{"compound": "orthorhombic Fe3Co", "space_group": "Pmma", "system": "(100) face, film 4.0 angstroms in thickness", "method": "PET-OMat-S (machine-learned potential)", "surface formation energy [J m-2]": 2.4}
{"compound": "orthorhombic La4N2Se3", "space_group": "Pnnm", "system": "(100) face, film 10.8 angstroms in thickness", "method": "r2SCAN+SOC", "remark": "doubtful: it includes the strain energy of another functional's geometry", "surface formation energy [J m-2]": 0.9}
{"compound": "rock-salt CaS", "system": "(001) face, film 5.6 angstroms in thickness", "method": "PW91", "surface formation energy [J m-2]": 0.4}
{"compound": "V2AlC MAX phase", "system": "(11-20) face, film 7.2 angstroms in thickness", "method": "PBEsol", "surface formation energy [J m-2]": 3.2}
{"compound": "GaAlP2", "space_group": "P3m1", "system": "(11-20) surface, 9.6 Å film", "method": "LDA", "surface formation energy [J m-2]": 0.9}
{"compound": "trigonal Zn3S2Se", "space_group": "P3m1", "system": "(11-20) face, film 7.7 angstroms in thickness", "method": "PBEsol", "surface formation energy [J m-2]": 0.5}
{"compound": "orthorhombic CaGa", "space_group": "Cmcm", "system": "(100) face, film 7.9 angstroms in thickness", "method": "vdW-DF-cx", "remark": "doubtful: it includes the strain energy of another functional's geometry", "surface formation energy [J m-2]": 1.0}
{"compound": "monoclinic Fe5CoNi4", "space_group": "P2/m", "system": "(110) face, film 8.5 angstroms in thickness", "method": "MEAM (force field)", "surface formation energy [J m-2]": 2.2}
{"compound": "trigonal In2NP", "space_group": "P3m1", "system": "(11-20) face, film 9.7 angstroms in thickness", "method": "PET-OMat-S (machine-learned potential)", "surface formation energy [J m-2]": 0.4}
{"compound": "trigonal Cs2PtC2", "space_group": "P-3m1", "system": "(11-20) face, film 5.6 angstroms in thickness", "method": "SevenNet-l3i5 (machine-learned potential)", "surface formation energy [J m-2]": 0.0}
{"compound": "wurtzite GaN", "space_group": "P63mc", "system": "(10-10) surface, 11.0 Å film", "method": "PBE", "remark": "doubtful: it includes the strain energy of another functional's geometry", "surface formation energy [J m-2]": 1.8}
{"compound": "rock-salt TiC", "space_group": "Fm-3m", "system": "(110) surface, 4.6 Å film", "observed": "TiC (Fm-3m): mean surface energy 1.19 J/m² (face)", "method": "MEAM (force field)", "surface formation energy [J m-2]": 3.8}
{"compound": "orthorhombic In2Ga2AlP5", "space_group": "Imm2", "system": "(010) face, film 7.9 angstroms in thickness", "method": "PBEsol", "surface formation energy [J m-2]": 0.8}
{"compound": "rhombohedral GaBSb2", "space_group": "R3m", "system": "(11-20) face, film 8.0 angstroms in thickness", "method": "PBE", "remark": "doubtful: it includes the strain energy of another functional's geometry", "surface formation energy [J m-2]": 0.4}
{"compound": "rhombohedral KTiS2", "space_group": "R-3m", "system": "(11-20) face, film 7.3 angstroms in thickness", "method": "PBE", "surface formation energy [J m-2]": 0.3}
{"compound": "tetragonal Ta2Nb3CN4", "space_group": "I4/mmm", "system": "(110) face, film 6.6 angstroms in thickness", "method": "PBEsol", "surface formation energy [J m-2]": 1.7}